compound; system; functional; remark; result
α-cristobalite SiO2(101) slab with single (Q3) silanols at a coverage of 4.9 nm⁻²; "C atom (in C6H18BiClSbSi2; bonded to 3 H and Si; one of 6 alike) of the adsorbed product of the step O-BiCl2* + Sb(SiMe3)3 → O-BiCl(Sb(SiMe3)2)* + SiMe3Cl (earlier: BiCl3 binds at O-H and loses Cl as HCl), coverage 0.61 per nm²"; r2SCAN on r2SCAN+rVV10 geometries; the product may have lower forms; "atoms-in-molecules (AIM) charge on C in the ground state -0.73 e; max–min spread in initial-state C 1s chemical shifts among like atoms 0.72 eV"
bare NiSi(010), in the setting Pnma, whose b is the shortest axis; "C atom (bonded to 3 H and C; 2.9 Å above the adsorbate-free surface's top heavy atom; one of 2 alike) of intact adsorbed SiH2(NEt2)2, coverage 0.44 per nm²"; r2SCAN on r2SCAN+rVV10 geometries; "the thin slab distorts; the surface is metastable, as it has a lower form"; "atoms-in-molecules (AIM) charge on C in the ground state -0.06 e; Q_Bader of C (final state, incl. core-hole charge) -1.13 e; number of electrons gained by the adsorbate on core-hole formation from Bader analysis, which overestimates the charge transfer 0.36; max–min spread in initial-state C 1s chemical shifts among like atoms 0.12 eV"
Ru(0001) with one fcc-bound H atom per top-layer Ru atom; "C atom (in C16H41HfN4, which has no bond to the surface; bonded to 2 H, N and C; C-N 1.50 Å, C-C 1.52 Å; one of 3 alike) of reacted Hf(NEt2)4 (turned into C16H41HfN4 (with H from the slab, with no bond to the surface)), coverage 0.63 per nm²"; r2SCAN on r2SCAN+rVV10 geometries; other products may be lower; atoms-in-molecules (AIM) charge on C in the ground state 0.27 e
hydroxylated α-Al2O3(0001), with 15.3 bridging OH per nm²; "C atom (in C5O5W; bonded to O and W; C-O 1.15 Å, C-W 2.04 Å; one of 4 alike) of the adsorbed product of the step W(CO)6 → W(CO)5* + CO, coverage 0.73 per nm²"; r2SCAN on r2SCAN+rVV10 geometries; the product may have lower forms; "atoms-in-molecules (AIM) charge on C in the ground state 0.84 e; Q_Bader of C (final state, incl. core-hole charge) 0.29 e; number of electrons gained by the adsorbate on core-hole formation from Bader analysis, which overestimates the charge transfer 0.14; max–min spread in initial-state C 1s chemical shifts among like atoms 0.11 eV"
bare TiN(100); "C atom (bonded to 3 H and C; one of 4 alike) of intact adsorbed Hf(NEtMe)4, coverage 0.56 per nm²"; r2SCAN on r2SCAN+rVV10 geometries; -; "atoms-in-molecules (AIM) charge on C in the ground state 0.09 e; max–min spread in initial-state C 1s chemical shifts among like atoms 0.32 eV"
hydroxylated β-Ga2O3(010) surface with 5.8 terminal and 5.8 bridging OH groups per nm²; "C atom (in C11H25HfN3; bonded to 3 H and N; C-N 1.45 Å; one of 5 alike) of reacted HfCp(NMe2)3 (turned into C11H25HfN3 (with H2 from the slab, on O)), coverage 0.73 per nm²"; r2SCAN on r2SCAN+rVV10 geometries; other products may be lower; "atoms-in-molecules (AIM) charge on C in the ground state 0.31 e; Q_Bader of C (final state, incl. core-hole charge) -0.78 e; number of electrons gained by the adsorbate on core-hole formation from Bader analysis, which overestimates the charge transfer 0.12; max–min spread in initial-state C 1s chemical shifts among like atoms 0.33 eV"
an extra C atom in amorphous Mo2C; in one cell, at the highest saddle of the easiest endless path, with nearby atoms Mo 1.91, Mo 1.98, Mo 2.14, Mo 2.15, C 2.18 Å away; r2SCAN meta-GGA; a learned potential made the glass; "AIM charge of C -1.23 e; approximate partial molar volume of carbon (per atom) 8.0 Å³; largest displacement magnitude among host atoms (on Mo) 0.50 Å"
adsorbate-free W(110); "C atom (bonded to H, 2 C and Zr, and to W of the surface; one of 2 alike) of intact adsorbed ZrCp(NMe2)3, coverage 0.88 per nm²"; r2SCAN on r2SCAN+rVV10 geometries; partly dissociated, with a bond stretched by over 18%; "atoms-in-molecules (AIM) charge on C in the ground state -0.42 e; Q_Bader of C (final state, incl. core-hole charge) -1.16 e; number of electrons gained by the adsorbate on core-hole formation from Bader analysis, which overestimates the charge transfer 0.85; max–min spread in initial-state C 1s chemical shifts among like atoms 0.12 eV"
hydroxylated anatase TiO2(001) slab with 4.7 terminally bound OH per nm² of surface; "C atom (bonded to 3 H and C; C-C 1.49 Å) of intact adsorbed acetylacetone (enol), coverage 0.78 per nm²"; r2SCAN on r2SCAN+rVV10 geometries; the real surface's full reconstruction is left out; "atoms-in-molecules (AIM) charge on C in the ground state 0.03 e; Q_Bader of C (final state, incl. core-hole charge) -1.13 e; number of electrons gained by the adsorbate on core-hole formation from Bader analysis, which overestimates the charge transfer 0.09"
(100) surface of Si0.5Ge0.5 with each dimer capped by OH at silicon and H at germanium, the groups alternating sides along the row; "C atom (in C5H13AlO; bonded to 3 H and C; one of 2 alike) of reacted AlMe2(OiPr) (turned into C5H14AlO2 (with OH from the slab, on Si)), coverage 0.82 per nm²"; r2SCAN on r2SCAN+rVV10 geometries; "one random arrangement of the alloy; other products may be lower"; "atoms-in-molecules (AIM) charge on C in the ground state 0.03 e; Q_Bader of C (final state, incl. core-hole charge) -1.12 e; number of electrons gained by the adsorbate on core-hole formation from Bader analysis, which overestimates the charge transfer 0.13; max–min spread in initial-state C 1s chemical shifts among like atoms 0.05 eV"
AlN(0001), with three F for every four top Al atoms; C atom (bonded to H and 2 C) of intact adsorbed acetylacetone (enol), coverage 1.00 per nm²; r2SCAN on r2SCAN+rVV10 geometries; "the slab has an unscreened polarization field; a bond of the surface opens"; "atoms-in-molecules (AIM) charge on C in the ground state 0.26 e; Q_Bader of C (final state, incl. core-hole charge) -1.22 e; number of electrons gained by the adsorbate on core-hole formation from Bader analysis, which overestimates the charge transfer 0.13"
(0001) face of beta-Si3N4 bearing 6.0 OH and 6.0 NH species per square nanometre; "C atom (bonded to 3 H and In; one of 3 alike) of intact adsorbed InMe3, coverage 0.67 per nm²"; r2SCAN on r2SCAN+rVV10 geometries; the surface is metastable, as it has a lower form; "atoms-in-molecules (AIM) charge on C in the ground state -0.37 e; Q_Bader of C (final state, incl. core-hole charge) -1.21 e; number of electrons gained by the adsorbate on core-hole formation from Bader analysis, which overestimates the charge transfer 0.07; max–min spread in initial-state C 1s chemical shifts among like atoms 0.37 eV"
adsorbate-free Al(111); "C atom (bonded to 3 H and N; one of 6 alike) of intact adsorbed HfCp(NMe2)3, coverage 0.91 per nm²"; r2SCAN on r2SCAN+rVV10 geometries; -; "atoms-in-molecules (AIM) charge on C in the ground state 0.36 e; max–min spread in initial-state C 1s chemical shifts among like atoms 0.43 eV"
bare monoclinic ZrO2(-111); C atom (bonded to H, O and 2 C) of intact adsorbed AlMe2(OiPr), coverage 0.75 per nm²; r2SCAN on r2SCAN+rVV10 geometries; -; "atoms-in-molecules (AIM) charge on C in the ground state 0.55 e; Q_Bader of C (final state, incl. core-hole charge) -0.57 e; number of electrons gained by the adsorbate on core-hole formation from Bader analysis, which overestimates the charge transfer 0.15"
adsorbate-free Ta(110); "C atom (in C4F2; bonded to C, and to 4 Ta of the surface) of reacted hexafluorobutadiene (split into 4 × F (on Ta) and C4F2 (on Ta)), coverage 0.81 per nm²"; r2SCAN on r2SCAN+rVV10 geometries; other products may be lower; "atoms-in-molecules (AIM) charge on C in the ground state -0.84 e; Q_Bader of C (final state, incl. core-hole charge) -1.46 e; number of electrons gained by the adsorbate on core-hole formation from Bader analysis, which overestimates the charge transfer 0.94"
hydroxylated monoclinic HfO2(-111), with 2.3 terminal OH and 2.3 bridging OH per nm²; "C atom (in C12H30N4W; bonded to 3 H and N; C-N 1.48 Å) of reacted W(NtBu)2(NMe2)2 (turned into C12H31N4OW (with OH from the slab, on Hf and O)), coverage 0.57 per nm²"; r2SCAN on r2SCAN+rVV10 geometries; other products may be lower; "atoms-in-molecules (AIM) charge on C in the ground state 0.24 e; Q_Bader of C (final state, incl. core-hole charge) -0.84 e; number of electrons gained by the adsorbate on core-hole formation from Bader analysis, which overestimates the charge transfer 0.16"